First-principles data

## SrScSn (P4/nmm)
PBEsol results
resistivity times mean free path, ρλ (in the basal plane): 19.86 10⁻¹⁶ Ω m²
resistivity times mean free path, ρλ (along c): 29.99 10⁻¹⁶ Ω m²
Poisson's ratio (Hill average): 0.280
longitudinal speed of sound in a polycrystal: 3.872 km/s
transverse speed of sound in a polycrystal: 2.142 km/s
elastic Debye temperature: 227.4 K

## AsBiCa2K2 (P4mm, tetragonal), +1.5% biaxial strain in the (001) plane
DD-r2SCANH results
calculated smallest direct gap: 2.223 eV

## ScZn2 (P6/mmm)
PBEsol results
energy of formation: -0.38 eV per atom

## CoMoRu2 (P4/mmm, tetragonal)
PBEsol results
bulk modulus: 313 GPa

## ordered Mg0.75Zn0.25O (Pmmm, orthorhombic), -3% uniaxial strain along [010]
vdW-DF2 results
calculated band gap: 3.36 eV

## GeO8SrV2 (P-3, trigonal)
LDA+U results
calculated smallest direct gap: 3.406 eV

## FePtRhV (Pmmm, orthorhombic), +0.5% uniaxial strain along [001]
PBEsol results
remark: doubtful
lowest optical phonon at the zone centre (negative if imaginary): 104.5 cm⁻¹

## Hf5In (P4/mmm, tetragonal)
r2SCAN+SOC results
volume: 22.1 Å³ per atom

## CdPbGeO4 (Pmc21)
LDA results
energy of formation: -1.14 eV per atom

## Al2AsSb (P3m1), -1.2% biaxial strain in the (10-10) plane
PET-MAD-S 1.6 (machine-learned potential) results
energy relative to the unstrained cell: 2.845 meV/atom
mean in-plane stress, positive in tension: -1.477 GPa

## TiNH (F-43m)
PBEsol results
calculated band gap: 0.30 eV

## Al2As3In2N (Amm2, orthorhombic)
PET-OMAD-S (machine-learned potential) results
lowest optical phonon at the zone centre (negative if imaginary): 30.03 cm⁻¹

## RbKMg2Sb2 (P4mm)
r2SCAN+D3(BJ) results
energy of formation: -0.74 eV per atom

## FrBrCl (C2/m), at 4 GPa
PBEsol results
static permittivity: 8.1

## Al3CoGa2Nb3 (P-62m, hexagonal)
PBEsol+SOC results
net moment: 0.10 μB per atom

## SrPtO3 (Cmcm)
HSE06 results
bulk modulus: 165 GPa

## MgIrNi2C (P4/mmm)
PBEsol results
elastic constant C33: 546.6 GPa
elastic constant C44: 66.23 GPa
Drude plasma energy (mean over directions): 3.733 eV
Drude plasma energy (in the basal plane): 3.422 eV
Drude plasma energy (along c): 4.287 eV
resistivity times mean free path, ρλ (mean over directions): 12.82 10⁻¹⁶ Ω m²

## B3As2Sb (P3m1), -2.25% biaxial strain in the (10-10) plane
PBEsol results
remark: without LO-TO splitting
top optical phonon: 732 cm⁻¹

## ScTiW4 (F-43m, cubic)
r²SCAN results
volume: 17.7 Å³ per atom

## AlGa3N4 (P-43m)
PBEsol results
longitudinal speed of sound in a polycrystal: 7.865 km/s
transverse speed of sound in a polycrystal: 4.472 km/s
elastic Debye temperature: 662.7 K

## Ag2AuIn (I4/mmm, tetragonal)
optB86b-vdW results
energy of formation: -0.10 eV per atom

## Ir4Ni (R-3m, rhombohedral), -3% biaxial strain in the (0001) plane
HSE06 results
volume: 12.8 Å³ per atom

## ordered Hf0.5Ti0.5Au (P4mm, tetragonal), at 5 GPa
PBEsol results
lowest optical phonon at the zone centre (negative if imaginary): 107.0 cm⁻¹

## AuLaSi2 (R-3m, rhombohedral)
PET-OMAD-S (machine-learned potential) results
remark: doubtful: it relaxed to a cell whose proportions differ from the given one's by over 8%
bulk modulus: 78 GPa